First-principles data

Compound; Symmetry; System; Theory; Remark; Result
cubic Zr₃Cu₃Sb₄; I4̄3d; -; r²SCAN; -; "ρ 7.97 g/cm^3; decomposition energy ΔEd (compound minus competing phases) 209 meV per atom; atomization energy per atom 4.20 eV/atom; DOS at the Fermi level 0.82 per eV per atom"
Pt2B; P-3m1; -; r2SCAN+rVV10; -; "spin polarization of the current (negative for minority spin) 0.0 %; rms group velocity of electrons at the Fermi energy 9.13 10⁵ m/s; lowest plasma frequency ωp along any direction 6.85 eV; bulk resistivity times mean free path, ρ0λ 9.2 10⁻¹⁶ Ω m²; product of bulk resistivity and mean free path along the most favourable axis 8.2 10⁻¹⁶ Ω m²; worst-axis ρλ product 9.9 10⁻¹⁶ Ω m²"
LuSF; Pnma; temperature: 300; r²SCAN; -; "κL along the highest-κ direction at 300 K (r2SCAN, BTE) 5.15 W m-1 K-1; r2SCAN-BTE orientationally averaged lattice thermal conductivity at 300 K in the isotopically pure limit 4.16 W m-1 K-1; average frequency-normalised phonon broadening at 300 K at the r2SCAN level 2.4 %; four-phonon scattering fraction for heat-carrying modes at 300 K from the Boltzmann transport equation with r2SCAN 4 %; Λ at κ_cum/κL = 0.5 (r2SCAN phonon BTE, 300 K) 35.7 nm"
tetragonal TlFeF₄; P4/mmm; -; HSE; -; calculated smallest valence-to-conduction band separation at the same k-point 4.66 eV
tetragonal Ru₂Al₂Si; I4/mmm; -; r²SCAN; -; magnetic moment per atom 0.00 μB/atom
orthorhombic Sr₂O(CO₃); Amm2; -; r²SCAN; -; "ρ 3.94 g/cm^3; decomposition energy ΔEd (compound minus competing phases) 135 meV per atom; atomization energy per atom 5.70 eV/atom"
K2Ta2NiAs4; C222; -; r2SCAN+rVV10; without LO-TO splitting; highest-frequency Γ mode without LO–TO splitting 273 cm^-1
trigonal CsWAsO₆; P312; -; r²SCAN; without LO-TO splitting; highest-frequency Γ mode without LO–TO splitting 808 cm^-1
TcNiIr; Cmcm; -; r²SCAN; -; average volume per atom 13.0 Å3/atom
orthorhombic Li₂SiS₃; Cmc2₁; -; r²SCAN; -; static dielectric constant ε0 6.7
β-selenium dioxide; -; -; the Bethe-Salpeter equation (on r2SCAN's bands); -; "total oscillator strength of the lowest bright exciton 3.61 per nm³; energy of the lowest singlet exciton relative to the lowest triplet 481.8 meV; Bethe-Salpeter binding energy Eb of the first singlet exciton 1.246 eV; E(first bright exciton) − E(S1) 0.000 meV"
anti-CdI2-type Ti2O; P-3m1; -; GGA-PBEsol; -; "electron-phonon resistivity at 300 K along the direction of highest conductivity 14.02 μΩ-cm; resistivity anisotropy ρ_max/ρ_min 2.38; resistivity of a square wire of width 8 nm at 300 K 25.0 μΩ-cm"
KAgBr2; R-3m; -; HSE; -; calculated bandgap energy 3.64 eV
hexagonal Zn₅Al; P6₃/mmc; -; GGA-PBEsol; -; E_form 0.02 eV/atom
rhombohedral ScVC₂; R3̄m; -; r²SCAN; -; "ρ 4.77 g/cm^3; decomposition energy ΔEd (compound minus competing phases) 81 meV per atom; atomization energy per atom 6.55 eV/atom; DOS at the Fermi level 0.18 per eV per atom"
monoclinic Sr₆Si₂NH; C2/m; -; r²SCAN; -; "mh* along the heaviest direction 0.97 m_0; VB1–VB2 splitting at the VBM 0.12 eV; minimum energy separation to the next conduction band for states near the CBM 0.01 eV; minimum VB1–VB2 splitting over states near the VBM 0.04 eV; averaged effective mass of the heavier carrier type (electron or hole) 0.41 m_0"
hexagonal IrPt₂B₃; P6₃/mmc; -; r²SCAN; -; average volume per atom 10.8 Å3/atom
tetragonal LiMgCd₂; I4/mmm; -; GGA-PBE; -; E_form -0.19 eV/atom
cubic PaN₂; Fm3̄m; -; linear response in PBEsol; -; electron-phonon coupling constant λ 0.44
cubic BaPdSb₃; Pm3̄m; wavelength: 532, thickness: 10; PBEsol, for the best-conducting or the mean polarisation; -; lowest plasmon excitation energy (polarization-averaged or polarized along the best-conducting direction) 8.92 eV
monoclinic BaMg₂(PO₄)₂; P2₁/c; -; r²SCAN; -; E_form -2.94 eV/atom
ScTi3Be2Si4; Amm2; -; a learned potential, on a structure that the potential relaxed and DFT didn't; -; "MLIP-relaxed volume (no DFT relaxation) 14.32 Å3/atom; ΔEf with both energy and relaxation from an ML potential instead of DFT -0.449 eV/atom; ML-potential decomposition energy (negative if stable, structure relaxed by the potential and not by DFT) 175 meV per atom"
orthorhombic Rb₂HfO₃; Cmcm; -; r²SCAN; -; magnetic moment per atom 0.00 μB/atom
rhombohedral SrGaSbO; R3m; -; r²SCAN; -; calculated bandgap energy 1.35 eV
PbThSe; Cmcm; -; r²SCAN; -; magnetic moment per atom 0.00 μB/atom
tetragonal K₃Ga₄Al₅; I4̄m2; -; r²SCAN; -; "ρ 2.96 g/cm^3; decomposition energy ΔEd (compound minus competing phases) -6 meV per atom; atomization energy per atom 2.79 eV/atom"
rhombohedral Y₂RuCl₂; R3̄m; -; r2SCAN+rVV10; -; "ρ 4.90 g/cm^3; decomposition energy ΔEd (compound minus competing phases) 169 meV per atom; atomization energy per atom 5.06 eV/atom; DOS at the Fermi level 0.47 per eV per atom"
orthorhombic Tl₂HgBr₄; Pbam; -; HSE; -; calculated bandgap energy 2.65 eV
Pt2TlSb; P-6m2; -; r²SCAN; -; calculated bandgap energy 0.00 eV
tetragonal Li₁₉Nb₃Rh₂Te₅; P4mm; wavelength: 633, thickness: 10; r²SCAN; -; "b* 1; CIE 1976 a,b chroma 5; solar absorptivity of a planar surface 57 %; visible light transmittance of a film 10 nm thick 63 %; width of the hyperbolic energy window 0.00 eV; polarization-dependent reflectance difference (633 nm) 11 points"
tetragonal MgInBiH; P4/nmm; -; r²SCAN; -; average volume per atom 20.4 Å3/atom
triclinic RhGeSi₂As₃; P1; -; r2SCAN+rVV10; -; static dielectric constant ε0 20.3